First-principles data

Mn2TlAsTe (I4mm) was studied in HSE06, where its calculated smallest direct band-gap energy E$_g$,dir equals 1.61 eV.
Within HSE06+D3, Lu$_2$Po$_3$ (R$\bar{3}$m, #166) is found to have an average volume per atom of 33.2 Å³/atom.
Within HSE06, rock-salt zinc sulphide (Fm$\bar{3}$m, #225) is found to have a calculated bandgap energy of 0.73 eV. Experiment gives ZnS (phase not stated) a band gap of 3.6 eV (bulk).
Within r2SCAN+U, PaFeO$_4$ (I4$_1$/amd, #141) is found to have a bulk modulus of 199 GPa.
Within r2SCAN+rVV10, ReLuCs$_2$H$_6$ (Fm$\bar{3}$m, #225) is found to have a net magnetization of 0.00 μ_B/atom.
Within r2SCAN, LiSiON (P3m1) is found to have an average volume per atom of 9.4 Å³/atom.
Within HSE06, Bi2OSe2 (P21/c) is found to have a calculated smallest direct band-gap energy E$_g$,dir of 1.67 eV.
Bi$_2$Ca$_7$O$_{10}$ (P2, #3) (spin polarization neglected) was studied in r2SCAN, where its average volume per atom equals 15.0 Å³/atom.
Ti3Rh3Ga2Si (P-62m) was studied in r2SCAN, where its average volume per atom equals 14.7 Å³/atom.
Within DD-r2SCANH with spin-orbit coupling, cubic double perovskite lead magnesium tungstate is found to have an E$_g$^dir − E$_g$ (DD-r2SCANH) of 0.07 eV.
Within r2SCAN+U, Fe$_5$Pb$_2$O$_9$ (Cm, #8) is found to have a net magnetization of 0.00 μ_B/atom.
AgTaCl7 (P1) was studied in r2SCAN+rVV10, where its D$_{calc}$ equals 3.94 g cm⁻³, its energy above the convex hull of competing phases equals 23 meV/atom and its cohesive energy E$_c$ equals 3.57 eV per atom.
La3YSe6 (R-3c) was studied in HSE06, where its calculated smallest direct band-gap energy E$_g$,dir equals 2.03 eV.
silver tetrabromoaluminate (P$\bar{4}$2c, #112) was studied in r2SCAN+rVV10, where its ΔE$_f$ equals -0.98 eV per atom.
PdCoRb$_2$F$_6$ (P4/mmm, #123) was studied in r2SCAN+U, where its max. atomic moment equals 2.60 Bohr magnetons, its J$_s$ equals 0.00 T and its lowest energy among non-FM spin configurations, referenced to FM equals -203 meV per magnetic atom.
Within r2SCAN, Mn2CuBe3 (P63/mmc) is found to have a D$_{calc}$ of 5.46 g cm⁻³, an energy above the convex hull of competing phases of 6 meV/atom, a cohesive energy E$_c$ of 3.81 eV per atom and a DOS at E$_F$ of 0.26 per eV per atom.
AlBeLi$_2$NaS$_4$ (P2$_1$, #4) was studied in r2SCANh, where its average volume per atom equals 19.3 Å³/atom.
Pt$_3$BrCl$_5$ (P2$_1$, #4) was studied in r2SCAN+rVV10, where its ΔE$_f$ equals -0.53 eV per atom.
Within r2SCAN, InPd$_2$Gd$_2$ (P4/mbm, #127) is found to have a ΔE$_f$ of -0.87 eV per atom.
Within r2SCAN, SrNi5 (F-43m) is found to have a net magnetization of 0.55 μ_B/atom.
Within r2SCAN, MnTc$_2$B$_3$ (Cmcm, #63) is found to have a D$_{calc}$ of 8.28 g cm⁻³, a cohesive energy E$_c$ of 6.14 eV per atom and a DOS at E$_F$ of 0.412 per eV per atom.
Within r2SCAN+U, CoLi$_2$O$_3$ (C2/m, #12) is found to have a D$_{calc}$ of 3.92 g cm⁻³.
WMnF$_6$ (R$\bar{3}$, #148) was studied in r2SCAN+U, where its ΔE$_f$ equals -2.81 eV per atom.
Within r2SCAN, β-diniobium nitride (P$\bar{3}$1m, #162) is found to have a net magnetization of 0.00 μ_B/atom.